Within r²SCAN+rVV10, the reaction HfCl4 → HfCl3* + Cl* (dissociative adsorption) on bare Ge(100), with buckled dimers (p(2×2)) (1.28 nm² cell) (remark: this method missed its lab check on barriers) is found to have a forward reaction barrier from the adsorbed state of 0.18 eV, an energy of the transition state above the separated reactants of -0.93 eV and an Ea,rev of 0.01 eV.

Within rev-vdW-DF2//r²SCAN+rVV10, the reaction N-Hf(NEtMe)3* + NH3 → N-Hf(NH2)(NEtMe)2* + HNEtMe (co-reactant's ligand exchange; following N-H* + Hf(NEtMe)4 → N-Hf(NEtMe)3* + HNEtMe; the grafted Hf is bonded to one NH and one NH2 of the surface) on β-Si3N4(0001) with 6.0 NH2 and 6.0 NH per nm² (1.50 nm² cell) (remark: r2SCAN+rVV10 missed its lab check on barriers) is found to have a forward reaction barrier from the adsorbed state of 0.95 eV, an energy of the transition state above the separated reactants of 0.32 eV and an energy barrier of the reverse surface reaction, from adsorbed products of 0.26 eV.

Within RPBE//r²SCAN+rVV10, the reaction GeH4(g) → GeH3* + H* (dissociative adsorption; GeH3 goes to the Ge atom and H to the Sn atom) at the two atoms of one dimer (bare Ge and bare Sn) on otherwise H-terminated Ge(001)-(2×1) (2.56 nm² supercell) (remark: r2SCAN+rVV10 missed its lab check on barriers) is found to have a forward reaction barrier from the adsorbed state of 0.95 eV, an energy of the transition state above the separated reactants of 1.16 eV and an overall kinetic barrier (largest cumulative energy climb between any state and a later one) of 1.16 eV.

Within r²SCAN+rVV10, the reaction HexSH → C6H13S* + H* (by S-H scission, opening one of the surface's Si-O bonds; HexSH = hexanethiol) on model SiOCH: methylated a-SiO2, 2.8 Si-CH3 nm⁻², 1.4 OH nm⁻² (surface cell area 1.45 nm²) (remark: this method missed its lab check on barriers; one patch of a glass that a learned potential made; the slab may have a lower form) is found to have a transition-state energy relative to the adsorbed state of 1.84 eV and a saddle-point energy relative to the isolated reactants of 0.97 eV.

The etch step (*Si)SiCl3 + *Si-Cl → *Si-*Si + SiCl4(g), where the two that stay were already bonded before the step (SiCl4 leaving, with a neighbour's Cl; once the site has reacted with 2 HCl) on Si(100)-(2×1), with one Cl on each dimer atom (1.18 nm² cell) was studied in HSE06-D3(BJ)//r²SCAN+rVV10 with a ωB97M-V cluster correction (remark: r2SCAN+rVV10 missed its lab check on barriers; includes the strain of a crowded layer), where its forward activation energy equals 1.68 eV and its transition-state energy relative to the adsorbed products equals 0.89 eV.

Within rev-vdW-DF2//r²SCAN+rVV10, the reaction Zr(NMe2)4 → C8H23N4Zr* + H* (by C-H scission; Zr(NMe2)4 = tetrakis(dimethylamido)zirconium) on clean Mo(110) surface (surface cell area 1.12 nm²) (remark: r2SCAN+rVV10 missed its lab check on barriers; crowded by its periodic images) is found to have a transition-state energy relative to the adsorbed state of 0.42 eV and a saddle-point energy relative to the isolated reactants of -2.98 eV.

Within rev-vdW-DF2//r²SCAN+rVV10, the ligand transfer O* + COF2 → O-COF* + F*, which hands F to a top Hf atom (originally bonded to 5 O) on clean a-HfO2 (1.19 nm² supercell) (remark: not checked against measurements; one patch of a glass that a learned potential made) is found to have an intrinsic barrier from the adsorbed state of 0.05 eV, a ΔETS (relative to the separated reactants) of -1.79 eV and a reverse reaction barrier of 1.11 eV.

Within r²SCAN+rVV10, the etch step *RuF4 + *F → RuF5(g) (the Ru is an adatom, and takes F from the terrace) on Ru(0001) at a terrace loading of 1.0 F/nm² (1.01 nm² supercell) (remark: not checked against measurements; other bonds change too) is found to have a forward activation energy of 0.73 eV and a transition-state energy relative to the adsorbed products of 0.75 eV.